Calculated properties

CsTiSe2 in C2/c, #15, biaxial ε_∥ = -3%, (100) plane by HSE → longest Cs–X distance (X = first-shell neighbor) 3.951 angstrom, (100) out-of-plane strain 2.688 %
Cs2Te3 in Cmc21, #36, +2% [100] uniaxial strain by r²SCAN → longest Cs–X distance (X = first-shell neighbor) 4.132 angstrom, average transverse strain -0.544 %
CsKMoOF5 in Imm2, #44, biaxial ε_∥ = -2%, (010) plane by HSE → longest Cs–X distance (X = first-shell neighbor) 3.282 angstrom, (010) out-of-plane strain 1.345 %
Cs2Rh2NiS4 in Cmme by HSE → longest Cs–X distance (X = first-shell neighbor) 4.118 angstrom
gamma-CsPbI3 in Pnma, #62, biaxial ε_∥ = +0.75%, (001) plane by HSE → longest Cs–X distance (X = first-shell neighbor) 4.565 angstrom
CsO2Cl in Cmcm, #63 by HSE → longest Cs–X distance (X = first-shell neighbor) 3.374 angstrom
Cs2AlGaC4O12 in P-1, -1% uniaxial strain along [100] by r²SCAN → longest Cs–X distance (X = first-shell neighbor) 3.081 angstrom, average transverse strain 0.289 %
Cs2H2Te in C2/c, #15, biaxial ε_∥ = +1%, (010) plane by HSE → longest Cs–X distance (X = first-shell neighbor) 4.681 angstrom, (010) out-of-plane strain -1.707 %